Hf0.5Zr0.5O2 in the tetragonal P42/nmc structure with La replacing 6.25% of the cations, charge-balanced by vacancies on 1.56% of the O sites, clamped to the polar phase's (111) plane at -1% biaxial strain, in its own lowest orientation, one quasi-random Hf15Zr15La2O63 cell by GGA-PBEsol (remark: not checked against measurements; the tetragonal cell is distorted, and is tetragonal only on average) → pseudocubic lattice parameter, shortest axis 5.098 Å, bpc (apc ≤ bpc ≤ cpc) 5.107 Å, longest pseudocubic lattice parameter 5.225 Å
am-SiO2 with a surface OH concentration of 4.1 per nm², N atom (bonded to 2 C and Hf, and to Si of the surface) of intact adsorbed Hf(NEtMe)4, coverage 0.69 per nm² by PBEsol ΔSCF on r2SCAN+rVV10 geometries (remark: its lab check passed, but had no case like this; one small patch, and a learned potential made the glass; the surface is metastable, as it has a lower form; at best metastable, as a reacted form is lower) → binding energy Eb of the nitrogen 1s level with respect to the vacuum level of the surface without adsorbates (calibrated to one measured line) 404.58 eV
hydroxylated α-Al2O3(0001) (15.3 bridging OH/nm²), surface O atom (bonded to H and 2 Al, and to Hf of the adsorbate; donating an H bond to O; level with the adsorbate-free surface's top heavy atom; one of 2 alike) beside the adsorbed product of the step O-H* + Hf(MeCp)2Me(OMe) → O-Hf(MeCp)2(OMe)* + CH4, coverage 0.73 per nm² by r2SCAN on r2SCAN+rVV10 geometries (remark: the product may have lower forms) → atoms-in-molecules (AIM) charge on O in the ground state -1.48 e, Bader charge of O with the core hole (hole charge included) -0.92 e, spread of initial-state O 1s binding-energy shifts over like sites (maximum minus minimum) 0.18 eV
h-BN, Cr_B defect by r2SCAN+rVV10 (remark: this charge state isn't settled) → net atomic charge of Cr from Bader analysis, defect charge state -1 1.42 e, net atomic charge of Cr from Bader analysis, defect charge state -2 1.29 e
β-Ga2O3 in C2/m, Si on Ga's site, charge +1, at a 4-fold site of Ga, Cs symmetry, local vibrational mode: the 3rd highest of 4 by r²SCAN (remark: its lab check passed, but had no case like this; may lie within the host's longitudinal optical band) → change in harmonic wavenumber when the defect's silicon-28 atom is replaced by silicon-30 -8.4 cm^-1
Cl substituting for Si at the Σ3 (112)[1-10] symmetric tilt grain boundary in fluorite CoSi2, one solute atom per 1.04 nm² by RPBE (remark: not checked against measurements; the fracture surfaces are metastable) → Δ(2γ_int) per solute atom in the Rice-Wang model, solute in the as-cleaved position (negative = embrittling) -2.52 eV
clean Ru(10-10), etch step CCl4(g) → CCl (on 3 Ru) + 3 Cl (each on 2 Ru) (CCl4 breaking its C-Cl bond), 0.92 nm² cell by RPBE//r2SCAN+rVV10 (remark: not checked against measurements; its electronic state is in doubt; r2SCAN+rVV10's magnetism here may be an artefact) → adsorption energy before reaction (negative if bound) -0.25 eV, reaction energy referenced to the separated reactants -6.42 eV
cubic Mo in Im-3m, molybdenum divacancy by RPBE (remark: not checked against measurements) → association energy (2 × Mo vacancy, isolated defects minus complex) 0.10 eV
amorphous In-Ga-Zn oxide (In:Ga:Zn = 10:1:1), O atom (bonded to 4 In; 3.94 Å from the defect) at interstitial H (charge -1; as H on metal; nearest metals In at 1.9 Å, In at 2.3 Å, In at 2.9 Å, Ga at 3.1 Å and Ga at 3.4 Å) by r²SCAN (remark: such values missed their lab check; a learned potential made the glass; usually not the lowest form at this charge) → ¹⁷O NMR quadrupolar coupling parameter C_Q 1.48 MHz, quadrupolar asymmetry 0.66
gaseous SiH(NEt2), name: (diethylamido)hydridosilicon by r2SCAN-D4//ωB97X-D3(BJ) (remark: not checked against measurements) → VIE 8.00 eV, adiabatic ionization energy 7.53 eV
amorphous indium gallium zinc oxide with an atomic ratio of In:Ga:Zn = 1:2:1, In atom (bonded to 6 O; 3.99 Å from the defect) at interstitial H (charge -1; as H on metal; nearest metals Zn at 1.7 Å, In at 2.0 Å, In at 2.6 Å, Zn at 3.0 Å and Ga at 3.1 Å) by LAK on r2SCAN geometries (remark: such values missed their lab check, which had only other elements; a learned potential made the glass; usually not the lowest form at this charge) → ¹¹⁵In NMR quadrupolar coupling parameter C_Q -226 MHz
gaseous ethyldimethylamine (NEtMe2), C atom (bonded to 3 H and N; one of 2 alike), isolated molecule by RPBE ΔSCF on r2SCAN+rVV10 geometries → carbon 1s ionisation energy referred to the vacuum level and calibrated against one measured line 291.10 eV, ΔEB(C 1s) relative to C bound to 4 H in CH4(g) 0.26 eV
surface reaction CH3NCH2CH2N_ads → CH2NCH2CH2N_ads + H_ads on NiAl(110), Al/Ni termination by optB88-vdW//rev-vdW-DF2 (remark: the same calculation in rev-vdW-DF2 missed its lab check) → energy barrier for the surface reaction from the adsorbed initial state 1.17 eV
W in Im-3m, under a constant hydrostatic pressure of 8 GPa, in tension along [100], other stresses relaxed, stress and strain counted from the hydrostatic state by r²SCAN → separation of the neighboring tungsten atoms pulled apart most under tensile loading to 12.5% strain 3.535 Å, separation of the neighboring tungsten atoms pulled apart most under tensile loading to 15% strain 3.614 Å, separation of the neighboring tungsten atoms pulled apart most under tensile loading to 17.5% strain 3.692 Å
trifluoroacetylacetone (enol) adsorbed on fluorinated monoclinic HfO2(-111), with 18.3 F per nm², coverage 0.76 per nm², intact by HSE06-D3//r2SCAN+rVV10 (remark: not checked against measurements; the surface is metastable, as it has a lower form; a bond of the surface opens) → ΔE_ads (negative means binding) -1.34 eV
exchange reaction SiHCl3(g) + SiH3N(CH3)2(g) → SiHCl2N(CH3)2(g) + SiH3Cl(g) by transition-state theory with Eckart tunneling on ωB97M-V//ωB97X-D3(BJ) (remark: not checked against measurements; part of the path wasn't followed, so the barrier may be higher) → log₁₀ of the rate coefficient in cm³ molecule⁻¹ s⁻¹ at 100 °C in the high-pressure limit -23.1, log₁₀ of the rate coefficient in cm³ molecule⁻¹ s⁻¹ at 200 °C in the high-pressure limit -21.6, log₁₀ of the rate coefficient in cm³ molecule⁻¹ s⁻¹ at 300 °C in the high-pressure limit -20.6, log₁₀ of the rate coefficient in cm³ molecule⁻¹ s⁻¹ at 400 °C in the high-pressure limit -19.8
the gas-phase addition MoO2Cl2 + Si2H6 → MoO(SiH3O)(SiH3)Cl2 by ωB97M-V//ωB97X-D3(BJ) (remark: not checked against measurements) → ΔH_rxn at 298 K -70.7 kJ mol⁻¹, ΔG_rxn (100 °C, 1 bar) -13.3 kJ mol⁻¹, ΔG_rxn (200 °C, 1 bar) 2.9 kJ mol⁻¹, ΔG_rxn (300 °C, 1 bar) 19.1 kJ mol⁻¹, ΔG_rxn (400 °C, 1 bar) 35.3 kJ mol⁻¹
O vacancy defect near the interface of an amorphous SiO2 film with a β-Ga2O3(-201) substrate, 1.0 Å into the β-Ga2O3 from interface 1, total charge 0, reaction: the O vacancy + H2 → 2 H on its cations by HISS (remark: one path at one site in one model; a lower spin state wasn't relaxed; not checked against measurements) → reaction energy ΔEr (EFS − EIS) -4.34 eV
reduced-density amorphous InGaZnO4 (ρ = 4.75 g cm⁻³), In atom (bonded to 5 O; 3.74 Å from the defect) at an O vacancy holding two H (charge +2; as one H on metal and a hydroxyl; the missing O was bonded to 2 In, 1 Ga and 1 Zn; nearest metals Zn at 2.0 Å, Ga at 2.1 Å, In at 2.6 Å, In at 2.7 Å and Ga at 3.3 Å) by r²SCAN (remark: such values missed their lab check, which had only other elements; a learned potential made the glass) → ¹¹⁵In NMR quadrupolar coupling parameter C_Q 221 MHz, quadrupolar asymmetry 0.84
a-Si3N4 surface bearing 4.3 NH2 groups and 4.3 NH groups per nm², reaction WF6 → WF5* + F* at a full inhibitor layer of acetic acid (bound by AcOH + NH2* → C2H3O2* + NH3; 4.3 per nm²), less one molecule per cell,, 1.16 nm² cell, gas at 10 Pa by transition-state theory on r2SCAN+rVV10 (remark: not checked against measurements; its edge-sharing tetrahedra may be unusually reactive; one patch of a glass that a learned potential made; the slab has a lower form; with estimated vibrations) → Arrhenius parameter Ea for the rate constant from the adsorbed state at 400 °C 0.70 eV, log10 of the attempt frequency for reaction from the adsorbed state in s⁻¹ at 400 °C 12.8, log10 of the rate constant from the adsorbed state in s⁻¹ at 400 °C 7.5, decadic logarithm of the reverse reaction rate constant, k in s⁻¹, at 400 °C 4.6, log10 of the forward rate per site in s⁻¹ at 400 °C, ignoring the reverse reaction 0.3
bare Cu(111), reaction CoCp2 → Co(C5H5)* + C5H5* (CoCp2 = bis(cyclopentadienyl)cobalt), 0.88 nm² cell, gas at 10 Pa by transition-state theory on r2SCAN+rVV10 (remark: this method missed its lab check on sticking probabilities; a higher saddle may lie on the way; an unconfirmed saddle; crowded by its periodic images; the product can fall back, so it assumes a further step that takes 1 s; with estimated vibrations) → log10 of the site-normalized net reaction rate in s⁻¹ at 150 °C, with competing channels neglected -1.7, log10 of the site-normalized net reaction rate in s⁻¹ at 250 °C, with competing channels neglected -1.3, log10 of the site-normalized net reaction rate in s⁻¹ at 350 °C, with competing channels neglected -1.3, log10 of the site-normalized net reaction rate in s⁻¹ at 450 °C, with competing channels neglected -2.8
V_O plus 2 N replacing 2 neighboring O, near the a-HfO2/a-In3GaZn2O8 heterointerface, 0.1 Å into the amorphous HfO2 from interface 1 by HSE (remark: one site in one model; the defect moves or rebonds away from this site; this method missed its lab check) → a_iso (14N, atom with the most spin, q = +3) 20.2 MHz
gaseous CH2BrI, name: bromoiodomethane by ωB97X-D3(BJ) → net atomic charge of carbon in the Hirshfeld scheme -0.10 e, Hirshfeld atomic charge of each H 0.06 e, net atomic charge of bromine in the Hirshfeld scheme -0.03 e, net atomic charge of iodine in the Hirshfeld scheme 0.00 e
gaseous W(C2Me2)(CO)4, name: (2-butyne)tetracarbonyltungsten by ωB97M-V//ωB97X-D3(BJ) → energy of the relaxed cation relative to the cation at the neutral geometry -0.27 eV, anion energy change on optimisation from the neutral molecule's geometry -0.31 eV
SiBr2I2 surface species on an MoSi2(112) slab (tetragonal, Si-terminated) by r2SCAN+rVV10//rev-vdW-DF2 (remark: the same calculation in rev-vdW-DF2 missed its lab check on binding energies; an adsorbate has partly split) → Gibbs free energy change on adsorption (harmonic) at 200 °C and 10 Pa -0.46 eV, Gibbs free energy change on adsorption (harmonic) at 300 °C and 10 Pa -0.21 eV, Gibbs free energy change on adsorption (harmonic) at 400 °C and 10 Pa 0.04 eV
reaction 5 Al(C2H5)3(g) + TiBr4(g) → TiAl(s) + 4 Al(C2H5)2Br(g) + 7/2 C2H4(g) + 7/2 C2H6(g) by ωB97M(2) with measured sublimation enthalpies and rev-vdW-DF2's formation energy of the solid (remark: the same calculation in ωB97M-V missed its lab check) → ΔHr at 298 K -0.89 eV
single gas-phase pair of neutral Be and Ni atoms, lowest electronic state found, classical scattering by the repulsive part of the potential, by centre-of-mass energy by scalar-relativistic r2SCAN (remark: not checked against measurements) → transport cross section at 100 eV 1.62 Å², transport cross section at 300 eV 0.887 Å², transport cross section at 1000 eV 0.375 Å², transport cross section at 3000 eV 0.150 Å²
amorphous In-Ga-Zn oxide (In:Ga:Zn = 2:1:1), O atom (bonded to 3 In; 1.53 Å from the defect) at interstitial H (charge +1; as a hydroxyl; nearest metals Zn at 2.4 Å, Ga at 2.5 Å, In at 2.6 Å, In at 2.7 Å and In at 2.7 Å) by r²SCAN (remark: not checked against measurements; a learned potential made the glass; without the cell's charged background, about 0.2 eV higher per unit of positive charge; with the core hole its sign may differ) → ΔEB(O 1s, initial state) with respect to the pristine-film O average -0.04 eV, initial-state chemical shift of the O 1s XPS binding energy from the same atom's defect-free value 0.54 eV
AlN(10-10) with all outermost Al and N atoms singly capped by F and H respectively, etch step *AlF + *NH + HCl(g) → *AlF-Cl + *NH-H (HCl splitting its H-Cl bond over AlF and NH), 0.93 nm² cell by r2SCAN+rVV10 → Al-Cl distance at the transition state (a bond that the reaction forms) 2.42 Å, N-H distance at the transition state (a bond that the reaction forms) 1.15 Å, chlorine–hydrogen separation in the transition state for the bond that breaks 1.67 Å
PH3 on an initially clean (110) surface of RuAl, coverage 1.00 per nm², intact by vdW-DF2 (remark: at best metastable, as a reacted form is lower in r2SCAN+rVV10) → length of the shortest adsorbate-to-surface P-Ru bond 2.37 Å
a free-standing (101) film of 5 cation layers cut from tetragonal (P42/nmc) ZrO2, indexed on a 3.6 × 3.6 × 5.2 Å cell, with 4 HF taken up on each face per 45 Å² cell by one-shot HSE06 on r2SCAN+rVV10 orbitals and geometries (remark: not checked against measurements; sensitive to the arrangement of H; the k-mesh can miss a band edge) → two-surface average ionization energy (IE) 8.21 eV, E_vac − E_CBM averaged over both faces 2.20 eV, calculated Eg (counting any surface states) 6.01 eV
amorphous In-Ga-Zn oxide (In:Ga:Zn = 2:2:1), O atom (of a hydroxyl; neighbours Ga at 1.83 Å (which has 4 O), In at 2.18 Å (5 O); H at 0.986 Å; 0.99 Å from the defect) at interstitial H (charge +1; as a hydroxyl; nearest metals Ga at 2.3 Å, Ga at 2.5 Å, Zn at 2.6 Å, In at 2.7 Å and Zn at 3.2 Å) by r2SCAN ΔSCF (remark: a learned potential made the glass; without the cell's charged background, about 0.2 eV higher per unit of positive charge) → ΔBE(O 1s) relative to the O mean in the defect-free film 1.47 eV